Simulation summary

r2SCAN predicts that tetragonal CaPtCuGa<sub>2</sub> (space group No. 129) has a position of the reflectivity dip of 520 nm and a reflectivity at the dip of 61 %. r2SCAN predicts that US2O9 (space group #2) has an elastic constant C<sub>24</sub> of -10.0 GPa, an elastic constant C<sub>25</sub> of 10.1 GPa, an elastic constant C<sub>26</sub> of -6.7 GPa, an elastic constant C<sub>34</sub> of -5.4 GPa, an elastic constant C<sub>35</sub> of 17.2 GPa and an elastic constant C<sub>36</sub> of -5.1 GPa. HSE06 predicts that SrMnZrN3 (space group P21/m) has a calculated energy gap of 1.2 eV. r2SCAN predicts that tetragonal Nb<sub>5</sub>Cr<sub>4</sub>Mn (space group No. 123) has a N_4d(E<sub>F</sub>) of Nb in states/(eV·Nb atom) of 0.46, a N_3d(E<sub>F</sub>) of Cr in states/(eV·Cr atom) of 0.96 and a N_3d(E<sub>F</sub>) of Mn in states/(eV·Mn atom) of 0.49. r2SCAN predicts that cubic HfTcCoSn (space group No. 216) has a number of 5d electrons per hafnium atom in filled states of 3.1, a barycentre of the filled part of the Hf 5d band referenced to the Fermi energy of -2.91 eV, a number of 4d electrons per technetium atom in filled states of 6.5, a barycentre of the filled part of the Tc 4d band referenced to the Fermi energy of -2.17 eV, a number of 3d electrons per cobalt atom in filled states of 7.9 and a barycentre of the filled part of the Co 3d band referenced to the Fermi energy of -2.17 eV. r2SCAN gives orthorhombic Sc<sub>2</sub>Rh<sub>5</sub>Sb (space group No. 55) a L* (CIELAB colour) of 80, a colour parameter a* of -2, a color parameter b* of 1 and a C* value in CIELAB color space of 2. r2SCAN gives hexagonal PdAg<sub>3</sub>Au<sub>2</sub> (space group No. 191) a mean Bader effective charge Q<sub>B</sub> of Pd of -0.06 e, a mean Bader effective charge Q<sub>B</sub> of Ag of 0.17 e and a mean Bader effective charge Q<sub>B</sub> of Au of -0.23 e. r2SCAN gives Y2CoGe (space group Amm2) a magnitude of e²qQ/h at the Ge site of 4.24 MHz and a highest zero-field quadrupole resonance frequency of the Ge nuclei of 0.705 MHz. r²SCAN+rVV10 predicts that UCa2Na3Se6 (space group #12) has a closest U–Se contact distance of 2.76 Å, a closest Ca–Se contact distance of 2.93 Å and a closest Na–Se contact distance of 2.96 Å. r²SCAN + SOC gives tetragonal YCrIn<sub>5</sub> (space group No. 123) an anisotropy constant K of 0.87 MJ/m³, a magnetocrystalline anisotropy energy of 0.91 meV per magnetic atom, an anisotropy field B<sub>a</sub> of 9.1 T, a magnetic hardness parameter κ of 4.34, a theoretical limit of the magnetic energy product (BH)_max of 12 kJ/m³ and a spin magnetisation of 0.24 T. r2SCAN predicts that rhombohedral Ag<sub>2</sub>BiSnSe<sub>4</sub> (space group No. 160) has a formation energy of -0.3 eV per atom. r2SCAN gives tetragonal LaRuIrSi<sub>2</sub> (space group No. 119) an imaginary dielectric function ε<sub>2</sub> (interband only) at 3 eV of 12 and an imaginary dielectric function ε<sub>2</sub> (interband only) at 5 eV of 11. r²SCAN+rVV10 gives PaHBr2 (space group P63/mmc) a μ<sub>0M</sub> of 0.25 T and a spin polarisation at the Fermi level of 100 %. r2SCAN gives hexagonal FeIr<sub>3</sub> (space group No. 194) a closest Fe–Ir contact distance of 2.66 Å. r²SCAN+rVV10 predicts that monoclinic C<sub>10</sub>H<sub>12</sub>CoN<sub>2</sub>O<sub>6</sub>S (space group No. 15) has a mean Bader effective charge Q<sub>B</sub> of N of -1.33 e, a mean Bader effective charge Q<sub>B</sub> of H of 0.28 e, a mean Bader effective charge Q<sub>B</sub> of Co of 1.43 e, a mean Bader effective charge Q<sub>B</sub> of C of 0.20 e, a mean Bader effective charge Q<sub>B</sub> of O of -1.37 e and a mean Bader effective charge Q<sub>B</sub> of S of 4.06 e. r²SCAN + SOC predicts that SrCeAsP (space group R3m) has a valence-band spin-splitting energy of 0.00 meV and a spin splitting of the conduction band of 0.00 meV.